B3LYP-D4/C-PCM predicts that the aqueous cleavage of the Si-Ge bond of SiH2-Ge on an edge of a ten-atom cage cut from silicon and capped with H, as on a (100) face, with Si elsewhere (a cluster model of SiGe) by HF (3 further explicit waters, etchant at 1 mol/L, associative path) (remark: this method missed its lab check; rough, as its top isn't a saddle; ωB97M-V's barriers for Ge and SiGe are far above those from measured etch rates) has a Gibbs energy rise at 25 °C (between the two points that set ωB97M-V's barrier) of 117.8 kJ/mol.

PBE0-D3(BJ) on r2SCAN+rVV10 geometries predicts that the reaction Si-CH3 + H2S → Si-SH + CH4 of one molecule with one Si-CH3 bond in OSG network (SiCOH) of composition Si30C10O55H30 with a third as many CH3 groups as silicon atoms (one site picked for a low-lying TS, d(Si–C) = 1.84 Å, attacked Si bound to 3 O + 1 C, leaving C to 3 H + 1 Si, ∠Si–C–X = 111°, 111°, 111°) (remark: barely checked against measurements; the glass is a bond-switching model; probably about 0.2 eV too low, to judge by coupled cluster on molecules) has a transition-state energy (relative to the free gas and the empty glass) of 2.11 eV and an activation barrier (from the molecule's lowest state beside the bond) of 2.52 eV.

hybrid DFT (HSE06) predicts that interstitial O near the interface of Al2SiO5 on GaN(0001) (3.1 Å into the amorphous Al2SiO5 from interface 2, the N face, (000-1), of GaN against Al2SiO5, bonded to 1 Al + 1 O at charge +1, bonded to 1 Al + 1 Si at charge -2, Fermi level at the VBM of GaN, against O2 molecules) (remark: one site in one model; the defect moves or rebonds away from this site; not checked against measurements) has a formation energy (charge -1) of 2.95 eV.

r2SCAN+rVV10 predicts that the reaction SiHCl3(g) → SiCl3* + H* (dissociative adsorption; SiCl3 goes to the Ge rest atom and H to the Ge adatom) at an adatom and the nearest rest atom (bare Ge and bare Ge) on clean Ge(111)-2×2 with adatoms (1.66 nm² cell) has a zero-point correction to the activation barrier (from the adsorbed state) of -0.03 eV, a zero-point correction to the transition-state energy (relative to the separated reactants) of -0.03 eV, a zero-point correction to the adsorption energy before reaction of 0.00 eV and a zero-point correction to the reaction energy (from the separated reactants to the product) of -0.03 eV.

harmonic transition-state theory on r2SCAN+rVV10//rev-vdW-DF2 gives the reaction O2* → 2 O* on Ru(10-15) precovered with 0.6 cymene per nm² (1.69 nm² cell, cymene: p-cymene) (remark: the same calculation in rev-vdW-DF2 missed its lab check on clean surfaces' barriers; the search may have missed a lower arrangement of the layer; any barrier to entering the layer is left out) a log10 of the reaction probability per collision from the gas (300 °C, if the layer doesn't block it) of 0.0.

r2SCAN+rVV10 predicts that a Si dangling bond (backed by three O) near the interface of SiO2 on Si(001) under 1.5% biaxial compression (3.6 Å into the amorphous SiO2 from interface 2, total charge 0, reaction: Si• + H2 → Si-H + H) (remark: one path at one site in one model; the same calculation in HSE06 missed its lab check) has an energy of the initial state relative to the neutral dangling bond alone and H2 in the gas of -0.10 eV, an energy of the transition state relative to the neutral dangling bond alone and H2 in the gas of 0.36 eV, an energy of the final state relative to the neutral dangling bond alone and H2 in the gas of 0.27 eV and a reaction energy from separated reactants to separated products of 0.41 eV.

hybrid DFT (HSE06) gives the (B_C–O_C) defect complex in cubic diamond (C) (minimum-energy configuration at every charge state) (remark: the spin is unsure) a lowest principal value of the elastic dipole (positive if it expands the crystal) (charge -1, Fermi level at the valence band top) of 1.5 eV, a middle principal value of the elastic dipole (positive if it expands the crystal) (charge -1, Fermi level at the valence band top) of 23.3 eV and a highest principal value of the elastic dipole (positive if it expands the crystal) (charge -1, Fermi level at the valence band top) of 23.8 eV.

RPBE on rescaled r2SCAN geometries predicts that an additional C atom in a-W2C (mean of the supercells, without zero-point correction) (remark: not checked against measurements; an unconverged hop may be higher; exchange with the host's own atoms wasn't searched, and may be easier; for H in metallic glasses such barriers are mostly above the measured ones; a learned potential made the glass) has an activation energy of permeation (per atom, from diamond) of 2.22 eV and an activation energy of diffusion of 2.37 eV.

r2SCAN ΔSCF on r2SCAN+rVV10 geometries predicts that a surface Al atom (bonded to 5 O; 1.5 Å below the adsorbate-free surface's top heavy atom; one of 2 alike) beside reacted WCl6 (split into Cl5OW (with O from the slab, on Al) and Cl (on Al)) on clean (0001) face of Al2O3 in the alpha phase (coverage 0.73 × 10¹⁴ cm⁻²) (remark: its lab check passed, but had no case like this; its calibration, in a metal, may not carry over; other products may be lower) has a core-level Al 2p3/2 binding energy (from the vacuum level of the adsorbate-free surface, calibrated to one measured line) of 78.67 eV.

r2SCAN-D4//ωB97X-D3(BJ) gives the gas-phase exchange Al(CH3)F2 + Al(CH3)3 = 2 Al(CH3)2F (remark: not checked against measurements) a reaction enthalpy at 298 K of -13.5 kJ/mol.

DFT (r2SCAN) gives an O atom (bonded to 3 In and 1 Zn; 3.00 Å from the defect) at an O vacancy (charge +2; the missing O was bonded to 1 In and 2 Zn; nearest metals Zn at 2.0 Å, Zn at 2.1 Å, In at 2.3 Å, Zn at 3.2 Å and In at 3.6 Å) in amorphous In-Zn-O with In:Zn = 5:1 (remark: not checked against measurements; a learned potential made the glass; without the cell's charged background, about 0.2 eV higher per unit of positive charge; with the core hole its sign may differ) an initial-state O 1s binding-energy shift (relative to its element's mean in the defect-free film) of 0.39 eV and an initial-state O 1s binding-energy shift (relative to the same atom without the defect) of 0.21 eV.

DFT (r2SCAN) gives interstitial H in zinc-blende GaSb (F-43m) (charge +1, C3v symmetry, local vibrational mode: the 2nd highest of 2, a bend or wag of H across its bonds to Sb and Ga, 2-fold degenerate) (remark: less sure, as it changed much with one k-point) a harmonic wavenumber of 335 cm-1.

optB86b-vdW on r2SCAN geometries gives a Ge_Rh center in orthorhombic RhSi (Pnma, orthorhombic) (chemical potentials bounded by the elemental phases or spontaneous vacancy formation, competing compounds not considered) (remark: not checked against measurements) a solution energy (Rh-rich, Ge from bulk Ge) of 2.93 eV and a solution energy (Si-rich, Ge from bulk Ge) of 1.36 eV.

DFT (r2SCAN) gives Fe on Ru's site in RuSi (Pm-3m) (rich limits set by the pure elements or spontaneous vacancies, ignoring other compounds) (remark: not checked against measurements) a solution energy (Ru-rich, Fe from bulk Fe) of 0.10 eV and a solution energy (Si-rich, Fe from bulk Fe) of -0.17 eV.

harmonic transition-state theory on rev-vdW-DF2 predicts that CH2CCH* → CHCCH* + H* on Al/Ru-terminated RuAl(110) (remark: this method missed its lab check on barriers) has a log10 of the forward rate constant in s⁻¹ (200 °C) of 6.8, a log10 of the forward rate constant in s⁻¹ (300 °C) of 7.9, a log10 of the forward rate constant in s⁻¹ (400 °C) of 8.7 and a log10 of the backward rate constant in s⁻¹ (300 °C, per site at unit coverages) of 8.1.

RPBE on rescaled rev-vdW-DF2 geometries gives subsurface O_i beneath Si/Ti-terminated Ti5Si3(0001) (O coverage 10.4 atoms/nm² (5 per cell), most weakly bound atom at its most stable site 2.15–4.3 Å below the surface, the rest staying adsorbed) (remark: the same calculation in rev-vdW-DF2 missed its lab check on pure metals; reference state: metastable, as a structure with one of the layer's atoms under the surface lies lower) an energy relative to O on the surface of -1.84 eV.

hybrid DFT (HSE06) predicts that an Ag_Al center in AlN (charge +1, spin 3/2, about C3v symmetry, nucleus: Ag with 4 N at 2.12 to 2.13 Å, part of the defect and with the most spin) has a net spin on the atom (in its Voronoi cell) of 0.560 electrons, a net s spin on the atom (in its PAW sphere) of -0.022 electrons, a net p spin on the atom (in its PAW sphere) of 0.051 electrons, a net d spin on the atom (in its PAW sphere) of 0.461 electrons and a net f spin on the atom (in its PAW sphere) of 0.003 electrons.

HSE06-D3(BJ)//r2SCAN+rVV10 predicts that the reaction Sc* + 3 F* + 2 Hdmae(g) → Sc vacancy + ScF(dmae)2(g) + 2 HF(g) (dmae = 2-dimethylaminoethoxide) at a top Sc atom (originally bonded to 5 F) on five-coordinate site of ScF3(100) (1.62 nm² surface cell) (remark: r2SCAN+rVV10 missed its lab check on which materials etch; includes a rearrangement of the surface; the vacancy's form may be peculiar to r2SCAN+rVV10) has an overall reaction energy per atom removed of 5.24 eV.

hybrid DFT (HSE06) gives a K_Mo center in 2H-MoSe2 (remark: this charge state isn't settled) a distance from the K atom to its nearest neighbour, Se (charge -2) of 2.79 Å, a displacement of the K atom from the lattice site (charge -2) of 0.03 Å, a distance from the K atom to its nearest neighbour, Se (charge -5) of 2.77 Å and a displacement of the K atom from the lattice site (charge -5) of 0.03 Å.

r2SCAN+rVV10 gives a surface Ti atom (bonded to 6 O; 1.4 Å below the adsorbate-free surface's top heavy atom; one of 2 alike) beside intact adsorbed HfF4 on hydroxylated anatase TiO2(001) slab with 4.7 terminally bound OH per nm² of surface (coverage 0.78 × 10¹⁴ cm⁻²) (remark: the real surface's full reconstruction is left out) a shortest bond length Ti-O of 1.82 Å and a longest bond length Ti-O of 2.16 Å.

DFT (r2SCAN) predicts that the (Cl_C–P_C) defect complex in 4H-SiC (P63mc, hexagonal) (minimum-energy configuration at every charge state) (remark: the pair may not be bound; not checked against measurements) has a relaxation volume (charge +1, Fermi level at the valence band top) of 25.4 Å³, a relaxation volume (charge +1, Fermi level at the conduction band bottom) of 25.8 Å³, a slope of the formation energy with tensile biaxial strain in the (001) plane (charge +1, Fermi level at the valence band top) of -674 meV/%, a slope of the formation energy with tensile strain under uniaxial stress along [100] (charge +1, Fermi level at the valence band top, minimum over orientations) of -305 meV/% and a slope of the formation energy with tensile strain under uniaxial stress along [100] (charge +1, Fermi level at the valence band top, maximum over orientations) of -243 meV/%.

DFT (r2SCAN) predicts that a N_i center in bixbyite In2O3 (M_tot = 2 μ_B at q = +1, M_tot = 1 μ_B at q = 0) (remark: the host also self-traps holes; such values missed their lab check) has an emission width at 0 K (hole capture at charge 0) of 0.44 eV.

LAK on r2SCAN geometries predicts that ZnTe (F-43m) with P on 1.56% of the Te sites (2.8×10²⁰ cm⁻³) (periodic array of neutral dopants, at the undoped r2SCAN+rVV10 lattice, no spin-orbit coupling) (remark: not checked against measurements) has an energy of the conduction valley at L relative to the band edge (undoped host) of 0.255 eV and a change on doping in the energy of the conduction valley at L relative to the band edge of 0.010 eV.

rev-vdW-DF2 gives an ordered monolayer of the alkyne C20H38 (R-C≡CH → RCC* + ½ H2, R = octadecyl) on bare Co(0001) surface (coverage 4.76 molecules nm⁻², 1 per surface cell) (remark: this kind of calculation missed its lab check) a monolayer thickness (from the uncoated surface's top atom to the molecules', not counting H) of 21.0 Å.